aluminum arsenide (AlAs) [F-43m, no. 216], (111)[11-2] shear superimposed on a constant hydrostatic tensile stress of 2 GPa, other stress components relaxed, stress and strain relative to the hydrostatic state | r2SCAN meta-GGA | normal strain εn across the shear plane at γ = 1.4%: 0.0 % | normal strain εn across the shear plane at γ = 3.5%: 0.0 % | normal strain εn across the shear plane at γ = 7%: 0.0 % | normal strain εn across the shear plane at γ = 10.5%: 0.0 % | normal strain εn across the shear plane at γ = 14%: 0.0 % | normal strain εn across the shear plane at γ = 17.5%: -0.1 %
gallium antimonide (GaSb) [F-43m, no. 216], (111)[11-2] shear superimposed on a constant hydrostatic tensile stress of 2 GPa, other stress components relaxed, stress and strain relative to the hydrostatic state | r2SCAN meta-GGA | normal strain εn across the shear plane at γ = 42%: -1.5 % | normal strain εn across the shear plane at γ = 45.5%: -2.0 %
MoSi2 [P6222], C40 structure, in shear on (11-21) along [1-100], other stresses relaxed | r2SCAN meta-GGA (remark: treated as a metal, though r2SCAN gives it a small gap) | normal strain εn across the shear plane at γ = 1.4%: 0.0 % | normal strain εn across the shear plane at γ = 3.5%: 0.1 % | normal strain εn across the shear plane at γ = 7%: 0.5 % | normal strain εn across the shear plane at γ = 10.5%: 1.2 % | normal strain εn across the shear plane at γ = 14%: 2.1 % | normal strain εn across the shear plane at γ = 17.5%: 3.4 %
aluminum nitride (AlN) [P63mc, no. 186], ordered alloy with bismuth at a site fraction x = 1/8 on the nitrogen sublattice, wurtzite, charge-neutral Al8N7Bi supercell, space group P3m1, (10-10)[-12-10] shear, other stress components relaxed | r2SCAN meta-GGA | normal strain εn across the shear plane at γ = 1.4%: 0.0 % | normal strain εn across the shear plane at γ = 3.5%: 0.1 % | normal strain εn across the shear plane at γ = 7%: 0.4 % | normal strain εn across the shear plane at γ = 10.5%: 1.0 % | normal strain εn across the shear plane at γ = 12.2%: 1.4 % | normal strain εn across the shear plane at γ = 14%: 1.8 %
scandium nitride (ScN) [Fm-3m, no. 225], fully relaxed (001)[110] shear deformation | r2SCAN meta-GGA (remark: past the first instability in r2SCAN) | normal strain εn across the shear plane at γ = 21%: 2.9 % | normal strain εn across the shear plane at γ = 24.5%: 4.3 % | normal strain εn across the shear plane at γ = 28%: 6.1 % | normal strain εn across the shear plane at γ = 31.5%: 8.1 %
Co [P63/mmc], in shear on (0001) along [2-1-10], other stresses relaxed | DFT (PBEsol) | normal strain εn across the shear plane at γ = 1.4%: 0.0 % | normal strain εn across the shear plane at γ = 3.5%: 0.1 % | normal strain εn across the shear plane at γ = 7%: 0.3 % | normal strain εn across the shear plane at γ = 10.5%: 0.7 %
indium phosphide (InP) [F-43m, no. 216], ordered alloy with silicon at a site fraction x = 1/8 on the indium sublattice, charge-neutral In7SiP8 cell with F-43m symmetry, sheared on the (111) plane in the [11-2] direction, remaining stresses relaxed to zero | r2SCAN meta-GGA | normal strain εn across the shear plane at γ = 1.4%: 0.0 % | normal strain εn across the shear plane at γ = 3.5%: 0.1 % | normal strain εn across the shear plane at γ = 7%: 0.3 % | normal strain εn across the shear plane at γ = 10.5%: 0.5 % | normal strain εn across the shear plane at γ = 14%: 0.5 % | normal strain εn across the shear plane at γ = 17.5%: 0.4 %
platinum dialuminide (PtAl2) [Fm-3m, no. 225], cubic fluorite phase, isotropic in-plane tensile strain in (110), stress-free along the normal | r2SCAN meta-GGA | strain along the plane normal under 0.8% biaxial strain: -0.9 % | strain along the plane normal under 2% biaxial strain: -2.4 % | strain along the plane normal under 3% biaxial strain: -3.9 %
vanadium trialuminide (VAl3) [I4/mmm, no. 139], D0₂₂, (001)[110] shear, other stress components relaxed | r2SCAN meta-GGA (remark: run without spin, though a magnetic state lies lower at the highest stress; past the first instability in r2SCAN) | normal strain εn across the shear plane at γ = 21%: 3.5 % | normal strain εn across the shear plane at γ = 24.5%: 4.8 % | normal strain εn across the shear plane at γ = 28%: 6.1 %
Os [P63/mmc], in shear on (0001) along [2-1-10], other stresses relaxed | r2SCAN meta-GGA (remark: past the first instability in r2SCAN) | normal strain εn across the shear plane at γ = 10.5%: 1.0 % | normal strain εn across the shear plane at γ = 12.2%: 1.2 % | normal strain εn across the shear plane at γ = 14%: 1.5 % | normal strain εn across the shear plane at γ = 15.6%: 1.8 % | normal strain εn across the shear plane at γ = 17.5%: 2.2 % | normal strain εn across the shear plane at γ = 21%: 3.1 %